First-principles data

crystal	space group	case	method	remark	result
Mg solute at the Σ7(321)[-111] STGB of fcc Rh	-	1 solute atom per 0.81 nm²	r²SCAN	not checked against measurements; the host has moments that may be an artifact	ΔE<sub>seg</sub>,FS from substitutional bulk Rh, minimum-energy site on either fracture surface, negative if bound -1.15 eV
Zn<sub>2</sub>SnO<sub>4</sub> (P<sub>4122</sub>) with 6.25% Mo substitution for Zn (1.5×10²¹ cm⁻³)	-	r2SCAN cell dimensions of the dopant-free crystal, periodic neutral dopants on 6-coordinate sites with O ligands, spin-orbit effects excluded	HSE06 on r²SCAN geometries	not checked against measurements	band velocity renormalization v/v<sub>undoped</sub> at the Fermi surface (corrected for Brillouin-zone folding) 0.99; spectral weight of the unfolded band at the Fermi surface 97 %; molybdenum admixture in the band at the Fermi energy 1.7 %; Fermi-surface band character from the original atom on the dopant site, before substitution 1.1 %
Ba-doped monoclinic HfO<sub>2</sub> (P21/c) with Ba on 6.25% of cation sites and charge-compensating vacancies on 3.12% of O sites	-	ε<sub>xx</sub> = ε<sub>yy</sub> = -2% referred to the polar phase's (111) plane, this phase's own lowest-energy orientation, one SQS realization, Hf<sub>30</sub>Ba<sub>2</sub>O<sub>62</sub>	r²SCAN	not checked against measurements; the monoclinic phase is strongly distorted	total energy relative to the ferroelectric orthorhombic (Pca2_1) film -6.0 meV per formula unit
solid Pb(C11H21Si2)2 (C11H21Si2 has SMILES C[Si](C)(C)c1cc[c-]([Si](C)(C)C)c1)	-	molecular crystal in the P21/c structure, primitive cell of 4 formula units	rev-vdW-DF2	-	ρ<sub>calc</sub> 1.440 g/cm^3; unit-cell length along the unique axis 20.998 Å
ordered Hf<sub>0.5</sub>Zr<sub>0.5</sub>O<sub>2</sub>	Pc, #7	Si on the Hf site paired with Si on the Hf site (Si<sub>Hf</sub>–Si<sub>Hf</sub>), polar orthorhombic phase, Hf and Zr in alternate (001) planes, charge 0, C1 symmetry, local vibrational mode: the 2nd highest of 3 found about its light atoms, mainly a stretch of O-Si	r²SCAN	may lie within the host's longitudinal optical band	modal KE fraction (O neighbour, 1.70 Å from defect Si) 0.24; mode kinetic energy fraction on the defect Si with the shorter nearest-neighbor Si–O distance 0.12; modal KE fraction (O neighbour, 1.77 Å from defect Si) 0.10; modal KE fraction (O neighbour, 1.86 Å from defect Si) 0.06; kinetic energy fraction of the mode localized on an O atom near the defect 0.04; fraction of the mode's kinetic energy on an O atom 1.71 Å from the defect's Si (larger fraction of 2 such atoms) 0.02
gaseous GaBr2	-	name: gallium dibromide	binary-encounter-Bethe (BEB) theory on Hartree-Fock orbitals with an ωB97M-V threshold	this method missed its lab check	σ<sub>max</sub> (total electron-impact ionization) 10.8 Å²
amorphous-phase In<sub>2</sub>O<sub>3</sub>	-	O atom (bonded to 4 In at 2.11 to 2.33 Å), pristine, quenched model 7	LAK on r²SCAN geometries	such values missed their lab check; a learned potential made the glass	C_Q (e²qQ/h) of ¹⁷O 2.18 MHz
Al diffusion along the coincidence interface of Cu(001) with TiN(001)	-	13:9 lattice match, 33.7° rotation, strains of 1.5% and 1.5% in TiN	RPBE	the same calculation in r2SCAN missed its lab check; an idealized interface	E<sub>segr</sub> vs the solute in its ground-state site in bulk Cu (<0 = bound) -0.16 eV
tetragonal BaTiO3	P4mm	Pd on Ti's site, with the pure elements as reservoirs	HSE06	the perfect host is probably unstable at 0 K; a hybrid suits this metal reservoir poorly; not checked against measurements	formation energy for E<sub>F</sub> in the middle of the band gap 9.17 eV; defect charge state q (E<sub>F</sub> at midgap) -1 e; formation energy (charge 0, Fermi level at VBM) 9.29 eV; formation energy (charge -1, Fermi level at VBM) 10.84 eV; formation energy (charge -2, Fermi level at VBM) 12.55 eV
amorphous In-Zn oxide (In:Zn = 1:2)	-	In atom (bonded to 6 O; to 5 O without the defect; 3.39 Å from the defect) at interstitial H (charge -1; as H on metal; nearest metals Zn at 1.8 Å, In at 2.0 Å, In at 2.1 Å, Zn at 2.9 Å and Zn at 2.9 Å)	r²SCAN	such values missed their lab check, which had only other elements; a learned potential made the glass; usually not the lowest form at this charge; includes a lasting rearrangement of the glass	¹¹⁵In C_Q -136 MHz; η (EFG) 0.59
interstitial Ti in amorphous LaAlO<sub>3</sub>	-	q = +3 e, Fermi level in mid-gap, arithmetic mean over the global-minimum sites of the cells	PBEsol on r²SCAN geometries	not checked against measurements; a learned potential made the glass	heat of solution relative to bulk Ti -2.69 eV; solution energy relative to a free titanium atom -8.51 eV
SiO<sub>2</sub>/Al<sub>0.25</sub>Ga<sub>0.75</sub>N system (polar Al<sub>0.25</sub>Ga<sub>0.75</sub>N orientations)	-	N atom (bonded to 2 Al at 1.80 Å and 1 Ga at 1.85 Å; 0.0 Å from the defect's centre; 1.1 Å into the Al0.25Ga0.75N from the interface at the N face (000-1) of Al0.25Ga0.75N) at an N dangling bond (backed by two Al and one Ga) (charge -1; 1.1 Å into the Al0.25Ga0.75N from the interface at the N face (000-1) of Al0.25Ga0.75N) in a stack	HSE06 ΔSCF	atoms' shifts narrowly missed their lab check; one small model of the interface	N 1s XPS chemical shift relative to the average binding energy inside defect-free Al<sub>0.25</sub>Ga<sub>0.75</sub>N -2.07 eV
clean (0001) surface of ruthenium	-	band of the C-C stretch of CH3 bonded to C (2 modes per cell) at the reacting site after the step ZnEt2 → ZnEt* + Et*, cell area 1.0 nm²	r²SCAN+rVV10	the product may have lower forms	average length of the stretching bonds 1.531 Å; bond-parallel Cartesian force constant k<sub>∥</sub> between the two bonded atoms 16.8 eV/Å²
In-Ga-Zn oxide (amorphous, 5:1:6 metal atomic ratio)	-	Zn atom (bonded to 3 O and 1 H; to 4 O without the defect; 1.98 Å from the defect) at an O vacancy holding two H (charge +2; as one H on metal and a hydroxyl; the missing O was bonded to 4 Zn; nearest metals Zn at 1.9 Å, Zn at 1.9 Å, Zn at 2.0 Å, Zn at 2.0 Å and Ga at 3.6 Å)	LAK on r²SCAN geometries	such values missed their lab check; a learned potential made the glass	⁶⁷Zn NMR quadrupolar coupling parameter C_Q 31.5 MHz
step Al(C<sub>2</sub>H<sub>5</sub>)<sub>3</sub>Cl* + ZrCl<sub>3</sub>* → Al(C<sub>2</sub>H<sub>5</sub>)<sub>2</sub>Cl* + Zr(C<sub>2</sub>H<sub>5</sub>)Cl<sub>3</sub>* on ZrAl<sub>3</sub>(110) (D0_23 structure, Al-terminated)	-	-	optB88-vdW//rev-vdW-DF2	this method puts whole depositions too far uphill	ΔE of reaction with adsorbates at infinite separation -0.93 eV
amorphous In-Ga-Zn oxide (In:Ga:Zn = 10:1:1)	-	O atom (bonded to 3 In; 3.34 Å from the defect) at interstitial H (charge +1; as a hydroxyl; nearest metals In at 2.6 Å, Ga at 2.7 Å, In at 2.7 Å, In at 3.3 Å and In at 3.4 Å)	HSE06 on r²SCAN geometries	such values missed their lab check; a learned potential made the glass; includes a lasting rearrangement of the glass	C_Q (e²qQ/h) of ¹⁷O 4.32 MHz